Simulation summary

With hybrid DFT (HSE06), we obtain for ScCo3B (scandium cobalt boride) in Pm-3m (remark: doubtful) a C11 of 291.3 GPa, a C12 of 46.86 GPa and a C44 of -206.6 GPa.
With DFT (PBEsol), we obtain for RbYRuH6 in F-43m (remark: doubtful: the cell is unstable against strain in DFT) a C11 of 106.6 GPa, a C12 of 34.10 GPa and a C44 of -10.37 GPa.
Calculations on Pt2InGa in P4/mmm with MACE-MPA-0 (machine-learned potential) yield a C11 of 118.9 GPa, a C12 of 153.4 GPa, a C13 of 133.8 GPa, a C33 of 193.1 GPa and a C44 of 1.89 GPa.
With PET-MAD-S 1.6 (machine-learned potential), we obtain for CaCd5As4 (calcium cadmium arsenide) in P-3m1 a C11 of 85.53 GPa, a C12 of 53.02 GPa, a C13 of 32.36 GPa, a C33 of 88.11 GPa and a C44 of 7.85 GPa.
With DFT (PBEsol), we obtain for K2BaMnBr6 in P-3m1 (remark: doubtful: the cell is unstable against strain in DFT) a C11 of 16.76 GPa, a C12 of 5.06 GPa, a C13 of 3.99 GPa, a C33 of 29.77 GPa and a C44 of -6.05 GPa.
With DFT (LDA), we obtain for ZrPt3B (zirconium platinum boride) in Pm-3m (remark: doubtful: the cell is unstable against strain in DFT) a C11 of 347.0 GPa, a C12 of 180.8 GPa and a C44 of -55.26 GPa.
Calculations on TiRh2Al intermetallic in P4/mmm with hybrid DFT (HSE06) (remark: doubtful: the cell is unstable against strain in DFT) yield a C11 of 222.1 GPa, a C12 of 278.7 GPa, a C13 of 133.5 GPa, a C33 of 394.8 GPa and a C44 of 87.30 GPa.
Calculations on Ru2AuGa4 in I4/mmm with PET-OMat-S (machine-learned potential) yield a C11 of 134.7 GPa, a C12 of 153.1 GPa, a C13 of 98.79 GPa, a C33 of 224.3 GPa and a C44 of 55.03 GPa.
With DFT (PBEsol), we obtain for Ir2CuPt intermetallic in Fm-3m (remark: doubtful: the cell is unstable against strain in DFT) a C11 of 143.5 GPa, a C12 of 368.0 GPa and a C44 of 80.25 GPa.
With MACE-MPA-0 (machine-learned potential), we obtain for CdZnOS in P4/nmm a C11 of 1.54 GPa, a C12 of 216.2 GPa, a C13 of 35.74 GPa, a C33 of 83.00 GPa and a C44 of 13.92 GPa.
Calculations on Ti2Pt3Ga intermetallic in P4/mmm with DFT (PBEsol) yield a C11 of 208.2 GPa, a C12 of 219.1 GPa, a C13 of 133.3 GPa, a C33 of 399.2 GPa and a C44 of 49.66 GPa.
With DFT (PBEsol), we obtain for HfWSi2C4 in P3m1 (remark: doubtful: the cell is unstable against strain in DFT) a C11 of 325.8 GPa, a C12 of 109.1 GPa, a C13 of 134.2 GPa, a C33 of 405.4 GPa and a C44 of -18.58 GPa.